Formula  Symmetry  System  measured  Method  Remark  Surface energy [J/m2]
(11-22) hexagonal Ni5 Sc1 surface  No. 191  -  -  DFT (r2SCAN)  -  2.28
(101) tetragonal ordered CaZr0.125Ti0.875O3 surface  No. 87  -  -  DFT (r2SCAN)  -  1.27
(103) triclinic C4 Hf4 Zr1 surface  No. 2  -  -  DFT (r2SCAN)  -  1.95
(11-2) monoclinic Mg1 Ni1 Si2 surface  No. 11  no spin  -  DFT (r2SCAN)  -  1.19
(10-17) rhombohedral Li1 Sn1 Te2 surface  No. 166  -  -  DFT (r2SCAN)  -  0.27
(110) orthorhombic ordered Sc0.5Al0.5N surface  No. 33  -  -  DFT (r2SCAN)  -  1.90
(105) orthorhombic Ge4 La3 Pd4 surface  No. 71  -  -  DFT (r2SCAN)  -  1.11
CuIn3Se5  P1  (100) surface  -  r²SCAN+rVV10  -  0.60
(110) tetragonal Be2 Cu1 Ga1 Te4 surface  No. 121  -  -  r²SCAN+rVV10  -  0.53
Fe8Co2Si  C2/m  (001) surface  -  DFT (r2SCAN)  -  2.32
(0001) hexagonal Sb3 Se1 Zr5 surface  No. 193  -  -  DFT (r2SCAN)  -  1.06
(03-2) triclinic Cu1 Lu7 O32 Y8 surface  No. 1  -  -  DFT (r2SCAN)  -  1.00
Mg3Rh3Ga  Cmmm  (010) surface  -  DFT (r2SCAN)  -  1.48
(113) tetragonal As1 Cu1 Si1 Zr1 surface  No. 129  -  -  r²SCAN+rVV10  -  1.76
(211) orthorhombic Ge1 Pd2 Y1 surface  No. 62  -  -  DFT (r2SCAN)  -  1.32
(100) pyrite-type RuS2 surface  -  -  -  r²SCAN+rVV10  -  1.54
(321) cubic Nb6 Os1 Pd1 surface  No. 200  -  -  DFT (r2SCAN)  -  2.73
(311) rock-salt InAs surface  -  -  InAs (F-43m): surface energy = 0.43 J/m² (single crystal, (110) face, indentation)  DFT (r2SCAN)  -  0.47
(30-32) hexagonal Au1 Ga1 Mg1 surface  No. 189  -  -  r²SCAN+rVV10  -  1.08
(10-10) H-phase Ti2AlN surface  -  -  -  DFT (r2SCAN)  -  1.87
(010) orthorhombic Al2 B2 Co3 surface  No. 65  -  -  DFT (r2SCAN)  -  1.94
NaTl3Se4  P4/mcc  (210) surface  -  DFT (r2SCAN)  perhaps lowered by a distortion  0.25
(110) monoclinic B2 Ir1 surface  No. 12  -  -  DFT (r2SCAN)  -  0.97
ZrZn3  Pm-3m  (100) surface  -  DFT (r2SCAN)  -  1.46
Ta6Mo  C2/m  (401) surface  -  r²SCAN+rVV10  -  2.99
(010) monoclinic Hf1 N2 Zr2 surface  No. 12  -  -  DFT (r2SCAN)  -  1.65
(112) tetragonal Nb7 Ti1 surface  No. 139  -  -  DFT (r2SCAN)  -  2.29
(001) orthorhombic Lu3 Si4 surface  No. 71  -  -  DFT (r2SCAN)  -  1.32
(10-10) trigonal Mg1 P2 Zn2 surface  No. 164  -  -  r²SCAN+rVV10  -  0.88
Pt7CdGe2  I4/mmm  (118) surface  -  DFT (r2SCAN)  -  1.38
(103) inverse spinel Zn2SnO4 surface  No. 91  -  -  DFT (r2SCAN)  may be polar  1.41
(114) orthorhombic B4 Ti1 V2 surface  No. 71  -  -  DFT (r2SCAN)  -  3.64